Simulation summary

Formula	System	Functional	Remark	Base-10 logarithm of the per-site net rate in s⁻¹ at 150 °C, assuming no competing reactions	Base-10 logarithm of the per-site net rate in s⁻¹ at 250 °C, assuming no competing reactions	Base-10 logarithm of the per-site net rate in s⁻¹ at 350 °C, assuming no competing reactions
OH-terminated amorphous SiO2 (4.1 OH nm⁻²)	reaction O-H* + Ir(acac)3 → O-Ir(acac)2* + Hacac (Ir(acac)3 = tris(acetylacetonato)iridium) at a full inhibitor layer of (dimethylamino)trimethylsilane (bound by SiMe3(NMe2) + H* → SiC3H9* + C2H7N; 2.8 per nm²), 1.45 nm² cell, gas at 10 Pa	transition-state theory on optB88-vdW//r2SCAN+rVV10	not checked against measurements; crowded by its periodic images; from a constrained structure, not a true saddle; one patch of a glass that a learned potential made; the final products' energy is unknown; the slab has a lower form; with estimated vibrations	-47.7	-39.4	-33.8